First-principles data

tetragonal CoRhPt2 [P4mm, #99] by r²SCAN → mean interband ε2 from 800 to 2500 nm 63
tetragonal Zr5Ru4Pd [P4/mmm, #123] by r²SCAN → mean interband ε2 from 800 to 2500 nm 38
tetragonal V4FeRh [P4/mmm, #123] by r²SCAN → mean interband ε2 from 800 to 2500 nm 61
Sc6Ga2CN [Fm-3m] by r²SCAN → mean interband ε2 from 800 to 2500 nm 7.9
monoclinic Pd2Cu2AgAu2 [C2/m, #12] by r²SCAN → mean interband ε2 from 800 to 2500 nm 29
orthorhombic ScTi2Ru [Immm, #71] by r²SCAN → mean interband ε2 from 800 to 2500 nm 29
Sr3Pd2P4 [C2/m] by r²SCAN → mean interband ε2 from 800 to 2500 nm 9.0
ZrTiCu4 [P4/mmm] by r²SCAN → mean interband ε2 from 800 to 2500 nm 35